At the LDA level, RuCu$_5$Pd$_3$ (space group Imm2) shows a magnetic moment of 0.10 Bohr magnetons per atom.